Relaxed structures from a DFT study of these cases:
- an O vacancy with added 2 H near the interface of orthorhombic Hf0.5Zr0.5O2(100) on amorphous SiO2
- an O vacancy near the interface of orthorhombic Hf0.5Zr0.5O2(100) on amorphous SiO2

They can include metastable forms and reference structures, such as a clean host or a free molecule. Learned potentials proposed many of the starting structures, and made any amorphous part.

A periodic cell (H2Hf25O173Si37Zr25, charge -1, net moment 1 μB), relaxed in r2SCAN:
262
Lattice="11.3069 0 0 0.0483 11.343 0 0 0 25.8547" pbc="T T T"
O 11.181 10.233 0
O 6.728 1.024 0.149
O 2.871 5.981 0.131
O 4.936 7.62 0.21
O 7.256 8.81 0.245
O 9.303 1.843 0.275
O 0.345 6.746 0.296
O 4.866 4.077 0.392
O 2.433 10.896 0.372
Zr 9.115 4.08 0.943
Zr 2.412 1.8 0.964
Hf 1.094 4.949 0.974
Hf 3.546 9.289 1.098
Zr 11.292 8.572 1.17
Zr 4.634 5.809 1.284
Zr 6.828 10.659 1.283
Hf 10.459 0.57 1.431
Hf 5.895 2.737 1.355
Hf 8.223 7.352 1.384
O 8.795 10.699 1.726
O 4.246 1.543 1.771
O 10.92 3.633 1.813
O 6.593 6.141 1.829
O 1.854 8.396 1.871
O 7.684 3.264 2.416
O 2.019 3.352 2.447
O 5.313 10.029 2.403
O 0.934 1.036 2.451
O 9.912 7.877 2.535
O 3.181 5.526 2.629
O 8.897 5.558 2.553
O 4.157 7.857 2.641
O 6.473 0.971 2.736
O 11.036 10.187 2.657
O 0.695 6.068 2.907
O 7.48 8.625 2.941
O 5.279 3.976 2.992
O 3.004 10.659 3.005
O 9.778 1.563 3.098
Zr 4.603 0.452 3.638
Zr 0.257 2.791 3.625
Zr 7.061 5.053 3.636
Zr 2.42 7.283 3.622
Zr 9.266 9.65 3.71
Hf 7.938 1.751 4.029
Hf 3.42 4.021 4.009
Hf 10.309 6.249 4.002
Hf 5.655 8.533 3.959
Hf 1.245 10.83 3.977
O 3.482 1.926 4.443
O 5.823 6.468 4.434
O 10.331 4.178 4.488
O 1.246 8.754 4.489
O 8.067 11.037 4.519
O 0.501 1.226 5.034
O 9.571 8.032 5.023
O 5.044 10.267 5.015
O 7.279 3.494 5.051
O 2.748 5.754 5.099
O 1.678 3.498 5.23
O 8.481 5.748 5.171
O 3.934 8.003 5.22
O 10.686 10.338 5.223
O 6.161 1.227 5.33
O 9.159 1.945 5.742
O 4.647 4.167 5.708
O 0.175 6.453 5.696
O 6.963 8.75 5.653
O 2.457 11.037 5.706
Zr 2.316 1.758 6.304
Zr 9.118 4.011 6.282
Zr 4.572 6.271 6.283
Zr 11.329 8.601 6.295
Zr 6.857 10.82 6.321
Hf 8.128 7.325 6.545
Hf 10.372 0.555 6.628
Hf 1.37 5.088 6.648
Hf 3.575 9.575 6.554
Hf 5.841 2.812 6.674
O 6.432 6.072 7.03
O 10.97 3.916 7.133
O 1.912 8.423 7.081
O 4.133 1.647 7.2
O 8.691 10.763 7.168
O 0.827 1.108 7.619
O 9.85 7.906 7.618
O 5.303 10.095 7.599
O 7.628 3.387 7.709
O 3.148 5.594 7.685
O 11.096 10.174 7.743
O 8.809 5.607 7.801
O 4.279 7.889 7.823
O 6.523 1.144 7.962
O 2.015 3.347 7.965
O 0.758 6.211 8.325
O 7.423 8.249 8.257
O 9.746 1.75 8.379
O 5.239 3.921 8.415
O 3.026 10.7 8.378
Zr 4.784 0.385 8.92
Zr 6.955 5.207 8.895
Zr 2.509 7.388 8.863
Zr 0.156 2.889 8.963
Zr 8.841 9.66 8.971
Hf 1.147 10.814 9.111
Hf 10.226 6.359 9.155
Hf 5.693 8.721 9.241
Hf 7.945 1.987 9.309
Hf 3.461 3.985 9.36
O 1.221 8.777 9.614
O 5.714 6.592 9.685
H 8.282 0.084 9.832
O 10.331 4.34 9.809
O 3.712 1.911 10.048
O 0.563 1.208 10.149
O 2.758 5.767 10.248
O 9.685 8.08 10.191
O 10.619 10.377 10.342
O 7.218 3.677 10.383
O 8.386 5.96 10.386
O 3.842 8.141 10.47
H 5.282 1.694 10.639
O 1.664 3.494 10.643
O 4.983 10.338 10.589
O 6.213 1.343 10.68
O 7.36 9.097 10.673
O 9.212 2.19 11.034
O 0.103 6.582 10.973
O 4.699 4.304 11.128
O 2.215 10.884 11.121
Zr 4.478 6.412 11.416
Zr 0.166 8.688 11.389
Zr 2.228 1.567 11.5
Hf 10.171 0.502 11.632
Zr 8.97 4.255 11.585
Hf 8.35 7.579 11.701
Hf 1.261 5.279 11.842
Zr 6.705 10.68 11.95
O 6.441 6.59 12.145
Hf 3.393 9.58 12.233
Hf 6.011 3.211 12.313
O 1.852 8.327 12.28
O 8.482 11.264 12.382
O 10.896 4.035 12.505
O 0.375 1.555 12.672
O 3.022 5.908 12.836
O 9.889 8.312 12.836
O 3.495 1.16 13.007
O 8.839 6.024 13.038
O 10.972 10.459 12.991
O 4.606 7.912 13.101
O 6.097 1.388 13.223
O 7.159 8.789 13.16
O 1.936 3.426 13.313
O 5.117 10.501 13.315
Si 0.343 2.966 13.429
Si 6.141 7.578 13.45
O 7.408 4.115 13.452
O 4.597 3.602 13.734
O 0.792 5.977 13.737
Si 4.778 0.669 13.87
Si 10.337 9.368 14.002
O 2.66 10.02 14.098
Si 7.876 5.494 14.228
Si 2.262 6.269 14.295
Si 3.173 3.682 14.444
O 6.679 6.577 14.636
O 0.289 8.807 14.827
O 11.059 2.817 14.88
O 2.551 7.598 15.14
Si 1.873 9.075 15.115
O 9.166 9.612 15.113
O 2.86 5.064 15.211
O 4.742 0.841 15.496
O 2.85 2.53 15.547
O 8.688 5.211 15.589
O 0.379 0.406 15.95
Si 11.08 1.874 16.182
Si 4.081 2 16.439
O 9.523 1.693 16.578
O 5.049 3.307 16.638
O 9.616 7.473 16.599
Si 9.236 9.049 16.65
O 1.801 9.672 16.651
Si 9.466 5.89 16.839
O 10.846 5.087 17.108
Si 0.576 10.613 17.119
O 0.573 2.697 17.319
O 7.516 3.166 17.374
O 7.803 9.226 17.447
O 10.451 9.855 17.371
Si 6.065 3.675 17.836
O 3.651 1.535 17.936
Si 8.728 2.246 17.866
Si 11.128 3.862 18.147
O 6.147 5.246 18.248
O 8.704 5.642 18.228
O 0.837 0.077 18.494
O 8.132 0.982 18.659
O 9.776 3.144 18.73
Si 7.098 8.981 18.917
O 5.599 2.805 19.119
Si 7.394 5.889 19.103
O 5.477 9.077 19.181
Si 4.272 1.918 19.397
O 0.743 4.338 19.356
O 7.384 7.466 19.366
O 1.322 6.92 19.687
O 7.781 10.044 19.925
Si 8.479 0.126 19.979
O 0.604 9.407 20.005
Si 0.349 10.987 19.957
O 4.715 0.565 20.135
O 10.097 11.261 20.11
Si 1.206 5.462 20.387
O 3.105 8.748 20.449
O 3.327 2.707 20.465
O 7.513 5.13 20.515
Si 1.561 8.264 20.568
Si 4.716 8.808 20.614
O 2.664 5.146 20.977
O 1.031 0.451 21.131
O 8.017 0.988 21.239
O 5.111 4.411 21.264
O 5.227 7.454 21.347
Si 3.599 3.955 21.498
O 0.186 5.548 21.643
Si 4.713 0.179 21.714
O 5.115 9.958 21.687
Si 6.611 4.659 21.769
O 1.021 7.983 22.075
O 7.243 3.296 22.331
O 3.29 0.408 22.379
Si 7.261 1.694 22.442
O 5.77 1.085 22.533
Si 1.72 0.659 22.566
Si 0.441 6.645 22.819
O 6.517 5.811 22.902
Si 5.465 7.049 22.905
O 1.429 2.143 23.141
O 3.399 3.702 23.087
O 4.077 6.696 23.629
O 10.388 6.75 23.672
O 6.151 8.265 23.741
O 1.239 10.921 23.659
O 8.104 1.37 23.784
O 1.617 6.234 23.824
Si 2.525 2.843 24.159
Si 2.821 6.948 24.662
O 3.315 1.703 24.964
O 2.649 8.472 25.163
Si 7.923 1.867 25.289
Si 10.19 6.405 25.264
Si 5.864 8.669 25.263
Si 1.135 11.075 25.253
O 1.876 3.557 25.509
O 10.691 4.763 25.518
O 7.43 3.369 25.632
O 5.192 10.09 25.653
O 0.584 1.199 25.773
O 8.639 5.856 25.794
O 9.677 7.95 25.844

A periodic cell (H2Hf25O173Si37Zr25, charge -3, net moment 1 μB), relaxed in r2SCAN:
262
Lattice="11.3069 0 0 0.0483 11.343 0 0 0 25.8547" pbc="T T T"
O 9.688 7.93 0.035
O 11.194 10.209 0.008
O 2.885 5.957 0.089
O 6.748 0.972 0.168
O 9.322 1.823 0.234
O 4.942 7.572 0.18
O 7.274 8.765 0.23
O 4.87 4.047 0.346
O 0.374 6.753 0.283
O 2.448 10.885 0.361
Zr 9.138 4.06 0.905
Zr 2.403 1.796 0.977
Hf 1.115 4.97 1.02
Hf 3.557 9.281 1.097
Zr 11.273 8.556 1.204
Zr 4.626 5.761 1.273
Zr 6.848 10.581 1.317
Hf 10.462 0.584 1.439
Hf 5.899 2.725 1.352
Hf 8.207 7.291 1.446
O 8.825 10.731 1.72
O 4.241 1.54 1.756
O 10.966 3.588 1.776
O 6.586 6.112 1.771
O 1.863 8.388 1.847
O 0.942 1.031 2.447
O 7.674 3.249 2.404
O 5.255 10.029 2.371
O 2.033 3.332 2.461
O 9.013 5.464 2.464
O 3.109 5.519 2.575
O 4.162 7.83 2.625
O 9.889 7.89 2.579
O 6.467 0.951 2.742
O 11.039 10.194 2.662
O 5.24 4.017 2.931
O 0.666 6.086 2.897
O 7.441 8.804 2.852
O 2.986 10.66 2.995
O 9.779 1.58 3.094
Zr 4.595 0.45 3.625
Zr 0.253 2.799 3.63
Zr 7.102 5.111 3.602
Zr 2.415 7.287 3.612
Zr 9.261 9.682 3.711
Hf 5.662 8.525 3.948
Hf 7.923 1.783 4.028
Hf 3.429 4.027 3.997
Hf 10.261 6.268 4.006
Hf 1.243 10.84 3.98
O 3.487 1.936 4.43
O 5.777 6.48 4.443
O 10.344 4.177 4.491
O 1.24 8.761 4.474
O 8.089 11.072 4.53
O 0.501 1.234 5.03
O 9.564 8.06 5.039
O 5.057 10.268 4.971
O 7.291 3.511 5.068
O 2.751 5.761 5.073
O 1.687 3.507 5.238
O 8.519 5.746 5.208
O 3.914 8.022 5.201
O 10.692 10.351 5.225
O 6.156 1.246 5.318
O 6.991 8.753 5.608
O 9.167 1.951 5.74
O 4.645 4.168 5.705
O 0.179 6.466 5.682
O 2.468 11.049 5.693
Zr 2.341 1.766 6.308
Zr 9.112 4.011 6.287
Zr 4.579 6.282 6.26
Zr 11.329 8.606 6.288
Zr 6.863 10.847 6.312
Hf 3.583 9.581 6.535
Hf 10.378 0.563 6.626
Hf 1.369 5.101 6.636
Hf 8.129 7.348 6.553
Hf 5.837 2.81 6.679
O 6.437 6.09 7.028
O 10.975 3.932 7.141
O 1.914 8.42 7.069
O 4.136 1.651 7.19
O 8.698 10.763 7.191
O 5.34 10.083 7.488
O 0.831 1.121 7.613
O 9.856 7.916 7.625
O 7.628 3.405 7.718
O 3.142 5.609 7.665
O 11.12 10.182 7.729
O 8.809 5.624 7.82
O 4.285 7.906 7.817
O 6.558 1.148 7.951
O 2.018 3.358 7.978
O 0.759 6.22 8.324
O 7.418 8.283 8.262
O 9.75 1.764 8.38
O 5.24 3.941 8.417
O 3.017 10.675 8.364
Zr 2.527 7.397 8.844
Zr 6.948 5.234 8.888
Zr 4.829 0.268 8.956
Zr 0.16 2.898 8.959
Zr 8.809 9.678 8.991
Hf 10.232 6.376 9.15
Hf 1.157 10.815 9.098
Hf 5.673 8.817 9.248
Hf 7.934 1.996 9.295
Hf 3.472 3.965 9.364
O 1.217 8.771 9.608
O 5.706 6.599 9.694
O 10.341 4.355 9.819
H 8.341 0.11 9.862
O 0.584 1.214 10.141
O 3.705 1.912 10.079
O 2.768 5.767 10.239
O 9.685 8.093 10.195
O 10.624 10.381 10.337
O 7.233 3.704 10.368
O 8.397 5.969 10.399
O 3.83 8.172 10.47
H 5.272 1.709 10.568
O 6.219 1.418 10.716
O 1.659 3.5 10.657
O 7.348 9.084 10.713
O 4.983 10.387 10.836
O 9.225 2.209 11.031
O 0.112 6.595 10.981
O 4.71 4.306 11.138
O 2.193 10.867 11.132
Zr 4.488 6.435 11.387
Zr 0.192 8.704 11.383
Zr 2.24 1.548 11.491
Hf 10.154 0.506 11.615
Zr 8.968 4.256 11.579
Hf 8.356 7.58 11.698
Hf 1.268 5.28 11.821
Zr 6.691 10.643 12.06
O 6.446 6.588 12.155
Hf 6.026 3.167 12.261
O 1.862 8.353 12.309
Hf 3.413 9.62 12.279
O 8.494 11.28 12.408
O 10.895 4.047 12.51
O 0.362 1.554 12.666
O 3.025 5.914 12.822
O 9.899 8.309 12.838
O 3.483 1.076 13.028
O 10.982 10.465 12.993
O 8.834 6.02 13.056
O 4.608 7.91 13.108
O 6.089 1.351 13.247
O 7.171 8.77 13.21
O 1.941 3.413 13.307
Si 0.345 2.966 13.411
O 7.396 4.093 13.45
Si 6.138 7.561 13.459
O 5.138 10.456 13.488
O 4.598 3.543 13.726
O 0.799 5.968 13.739
Si 4.775 0.652 13.917
Si 10.337 9.375 13.989
Si 7.855 5.471 14.219
O 2.643 10.032 14.154
Si 2.271 6.271 14.278
Si 3.18 3.679 14.423
O 6.659 6.549 14.649
O 11.076 2.825 14.874
O 0.266 8.815 14.856
Si 1.854 9.067 15.137
O 9.16 9.621 15.106
O 2.889 5.069 15.19
O 2.53 7.59 15.159
O 4.734 0.871 15.544
O 2.829 2.553 15.557
O 8.668 5.191 15.592
O 0.361 0.404 15.958
Si 11.082 1.884 16.17
Si 4.055 2.031 16.454
O 9.518 1.721 16.565
O 9.593 7.469 16.594
Si 9.22 9.047 16.631
O 5.025 3.336 16.667
O 1.769 9.658 16.686
Si 9.45 5.883 16.825
O 10.837 5.091 17.107
Si 0.546 10.612 17.128
O 0.567 2.701 17.319
O 7.501 3.156 17.397
O 7.783 9.22 17.429
O 10.418 9.855 17.381
Si 8.731 2.248 17.864
Si 6.053 3.676 17.856
O 3.613 1.573 17.953
Si 11.124 3.868 18.144
O 8.698 5.634 18.223
O 6.14 5.247 18.269
O 0.783 0.101 18.497
O 8.166 0.967 18.653
O 9.774 3.149 18.733
Si 7.089 8.972 18.9
O 5.592 2.797 19.137
Si 7.397 5.885 19.108
O 5.468 9.057 19.165
Si 4.254 1.925 19.41
O 0.737 4.346 19.355
O 7.396 7.465 19.361
O 1.327 6.92 19.686
O 7.761 10.04 19.909
Si 8.473 0.114 19.984
O 0.639 9.417 19.98
Si 0.34 10.99 19.97
O 4.685 0.554 20.123
O 10.081 11.215 20.158
Si 1.2 5.465 20.394
O 3.324 2.708 20.491
O 7.519 5.124 20.518
O 3.117 8.728 20.462
Si 1.566 8.264 20.569
Si 4.728 8.793 20.612
O 2.657 5.142 20.981
O 1.016 0.463 21.138
O 7.987 0.981 21.226
O 5.107 4.417 21.267
O 5.259 7.445 21.332
Si 3.596 3.962 21.521
O 0.172 5.564 21.638
Si 4.697 0.168 21.704
O 5.133 9.955 21.667
Si 6.611 4.652 21.772
O 0.994 7.999 22.061
O 7.239 3.283 22.319
O 3.272 0.366 22.365
Si 7.243 1.683 22.446
O 5.741 1.094 22.513
Si 1.71 0.658 22.58
Si 0.434 6.658 22.825
O 6.533 5.804 22.898
Si 5.479 7.042 22.901
O 1.44 2.153 23.132
O 3.402 3.707 23.102
O 4.08 6.679 23.585
O 10.391 6.77 23.681
O 6.158 8.259 23.726
O 1.222 10.92 23.66
O 8.078 1.339 23.777
O 1.634 6.241 23.786
Si 2.527 2.841 24.181
Si 2.838 6.943 24.645
O 3.312 1.682 24.95
O 2.678 8.468 25.123
Si 7.916 1.826 25.299
Si 10.194 6.406 25.282
Si 5.88 8.633 25.266
Si 1.138 11.056 25.264
O 1.884 3.549 25.525
O 10.716 4.773 25.516
O 7.418 3.33 25.616
O 5.206 10.053 25.645
O 0.592 1.185 25.764
O 8.639 5.845 25.756

A periodic cell (H2Hf25O173Si37Zr25, charge -2), relaxed in r2SCAN:
262
Lattice="11.3069 0 0 0.0483 11.343 0 0 0 25.8547" pbc="T T T"
O 6.755 1.032 0.124
O 2.896 5.982 0.117
O 4.96 7.62 0.209
O 7.283 8.807 0.231
O 9.335 1.851 0.273
O 0.378 6.752 0.276
O 4.892 4.085 0.369
O 2.474 10.9 0.367
Zr 2.439 1.803 0.95
Zr 9.144 4.089 0.935
Hf 1.125 4.958 0.968
Hf 3.584 9.3 1.116
Zr 11.33 8.567 1.171
Hf 5.922 2.747 1.337
Zr 4.659 5.809 1.279
Zr 6.86 10.665 1.265
Hf 10.494 0.562 1.414
Hf 8.249 7.357 1.38
O 4.276 1.547 1.746
O 8.824 10.697 1.701
O 10.954 3.641 1.795
O 6.616 6.146 1.817
O 1.894 8.396 1.863
O 0.972 1.035 2.425
O 7.711 3.268 2.385
O 2.05 3.357 2.426
O 5.354 10.028 2.396
O 8.924 5.565 2.538
O 9.942 7.879 2.528
O 3.197 5.533 2.616
O 11.064 10.188 2.641
O 6.509 0.972 2.696
O 4.191 7.856 2.652
O 0.719 6.078 2.886
O 7.511 8.615 2.937
O 5.299 3.992 2.968
O 3.045 10.652 2.977
O 9.816 1.567 3.067
Zr 4.65 0.46 3.624
Zr 0.287 2.796 3.607
Zr 7.093 5.061 3.626
Zr 2.456 7.286 3.635
Zr 9.294 9.638 3.71
Hf 7.977 1.755 3.999
Hf 3.446 4.036 4.003
Hf 10.334 6.258 3.998
Hf 5.69 8.532 3.975
Hf 1.29 10.82 3.956
O 3.523 1.94 4.412
O 10.354 4.182 4.457
O 5.864 6.466 4.453
O 1.272 8.754 4.468
O 8.094 11.035 4.502
O 0.537 1.217 4.998
O 7.307 3.49 4.988
O 9.593 8.028 5.021
O 5.085 10.278 5.011
O 2.784 5.764 5.096
O 6.165 1.241 5.245
O 1.706 3.504 5.204
O 8.497 5.754 5.165
O 3.979 8.016 5.239
O 10.719 10.323 5.195
O 9.194 1.937 5.701
O 4.667 4.184 5.714
O 0.217 6.457 5.664
O 6.984 8.737 5.659
O 2.511 11.038 5.666
Zr 2.347 1.757 6.279
Zr 9.152 4.026 6.261
Zr 4.622 6.289 6.316
Zr 0.056 8.591 6.289
Zr 6.875 10.843 6.307
Hf 10.427 0.539 6.582
Hf 5.847 2.793 6.612
Hf 1.418 5.098 6.648
Hf 8.119 7.308 6.592
Hf 3.632 9.607 6.588
O 11.007 3.929 7.1
O 6.444 6.064 7.132
O 1.966 8.441 7.056
O 4.15 1.649 7.176
O 8.707 10.782 7.184
O 0.884 1.103 7.572
O 7.598 3.376 7.567
O 9.851 7.93 7.606
O 5.355 10.145 7.629
O 3.199 5.604 7.692
O 11.151 10.177 7.696
O 6.557 1.117 7.798
O 8.863 5.58 7.787
O 2.036 3.371 7.946
O 4.345 7.895 7.86
O 9.852 1.744 8.277
O 0.778 6.272 8.255
O 7.422 8.311 8.267
O 3.047 10.709 8.352
O 5.3 3.803 8.553
Zr 4.832 0.466 8.939
Zr 0.239 2.894 8.928
Zr 2.524 7.405 8.85
Zr 6.997 5.043 9
Zr 8.843 9.677 9.006
Hf 8.072 1.976 9.085
Hf 10.257 6.408 9.116
Hf 1.184 10.811 9.098
Hf 5.705 8.697 9.329
Hf 3.47 3.922 9.453
O 1.213 8.767 9.59
O 10.553 4.423 9.813
H 8.407 0.074 9.94
O 3.562 1.85 9.976
O 5.852 6.651 10.007
O 0.542 1.2 10.096
O 2.644 5.79 10.242
O 9.684 8.102 10.182
O 8.447 5.955 10.323
O 10.631 10.358 10.291
O 6.353 1.366 10.356
O 3.817 8.166 10.456
O 4.894 10.368 10.52
O 1.636 3.462 10.667
O 7.428 9.128 10.713
H 6.214 2.222 10.815
O 9.173 2.172 10.905
O 0.066 6.618 10.968
O 6.938 3.829 11.145
O 2.162 10.852 11.115
O 4.398 4.279 11.233
Zr 8.941 4.149 11.273
Zr 0.189 8.704 11.389
Zr 2.169 1.539 11.491
Zr 4.285 6.399 11.468
Hf 10.058 0.448 11.574
Zr 6.741 10.95 11.59
Hf 8.376 7.514 11.716
Hf 1.126 5.24 11.824
Hf 3.447 9.604 12.222
O 1.879 8.348 12.267
O 10.753 4.004 12.457
O 8.448 11.301 12.483
O 0.219 1.505 12.627
O 5.847 5.878 12.719
Hf 5.785 3.719 12.81
O 8.521 5.805 12.929
O 2.838 5.856 12.92
O 9.9 8.161 12.875
O 10.904 10.351 12.9
O 3.379 1.111 13.013
O 5.94 1.664 12.968
O 7.099 8.299 13.04
O 4.581 7.913 13.104
O 5.242 10.629 13.126
Si 0.131 2.906 13.392
O 1.715 3.355 13.407
Si 6.008 7.276 13.594
Si 4.799 0.768 13.713
O 0.564 6.037 13.676
O 4.236 3.655 14.029
Si 10.302 9.301 13.978
O 2.736 9.986 14.113
O 7.223 3.995 14.173
Si 2.009 6.247 14.32
Si 7.867 5.445 14.396
Si 2.793 3.646 14.65
O 10.83 2.774 14.844
O 0.282 8.865 14.827
O 6.734 6.585 14.905
O 2.446 7.557 15.141
Si 1.877 9.078 15.101
O 9.132 9.549 15.092
O 2.365 5.024 15.35
O 4.783 0.949 15.354
O 8.99 5.397 15.546
O 2.683 2.444 15.727
O 0.379 0.453 15.916
Si 10.983 1.873 16.166
Si 4.08 1.983 16.402
O 9.465 1.606 16.645
O 1.799 9.699 16.632
O 4.969 3.34 16.654
Si 9.24 9.115 16.668
O 9.731 7.585 16.792
Si 9.576 5.995 16.907
Si 0.591 10.668 17.085
O 0.477 2.733 17.273
O 7.488 3.194 17.322
O 10.936 5.202 17.271
O 10.428 9.993 17.341
O 7.794 9.283 17.449
Si 6.038 3.702 17.8
O 3.778 1.424 17.909
Si 8.668 2.265 17.877
Si 11.105 3.872 18.185
O 6.118 5.271 18.229
O 8.672 5.651 18.186
O 0.888 0.101 18.474
O 8.042 1.046 18.719
O 9.72 3.181 18.722
Si 7.092 9.002 18.911
O 5.631 2.829 19.103
Si 7.376 5.904 19.07
O 5.47 9.091 19.185
O 7.377 7.482 19.342
Si 4.342 1.889 19.367
O 0.734 4.235 19.429
O 1.294 6.872 19.673
O 0.602 9.39 19.937
O 7.779 10.051 19.932
Si 0.358 10.978 19.911
Si 8.478 0.136 19.973
O 10.103 11.274 20.011
O 4.824 0.574 20.149
O 3.358 2.678 20.41
Si 1.205 5.418 20.393
O 3.093 8.704 20.414
O 7.508 5.138 20.482
Si 1.54 8.238 20.521
Si 4.7 8.795 20.608
O 2.679 5.122 20.95
O 1.013 0.404 21.129
O 5.117 4.398 21.247
O 8.084 0.945 21.287
O 5.233 7.447 21.338
Si 3.61 3.922 21.457
Si 4.742 0.177 21.72
Si 6.619 4.648 21.737
O 0.205 5.526 21.663
O 5.066 9.939 21.698
O 0.993 7.988 22.032
O 3.304 0.459 22.328
O 7.25 3.277 22.287
Si 7.294 1.68 22.449
Si 1.728 0.65 22.545
O 5.816 1.039 22.566
Si 0.453 6.654 22.81
O 6.534 5.797 22.876
Si 5.485 7.038 22.895
O 3.398 3.669 23.044
O 1.416 2.13 23.123
O 4.104 6.687 23.628
O 1.294 10.903 23.649
O 10.403 6.762 23.664
O 6.175 8.251 23.733
O 8.155 1.395 23.784
O 1.643 6.27 23.804
Si 2.523 2.831 24.135
Si 2.848 6.961 24.659
O 3.321 1.693 24.934
O 2.685 8.484 25.155
Si 1.179 11.064 25.243
Si 7.958 1.879 25.288
Si 10.214 6.413 25.258
Si 5.888 8.664 25.256
O 1.893 3.558 25.484
O 10.718 4.773 25.505
O 7.46 3.381 25.616
O 5.223 10.089 25.641
O 0.612 1.187 25.75
O 8.663 5.863 25.782
O 9.707 7.954 25.844
O 11.227 10.217 25.84
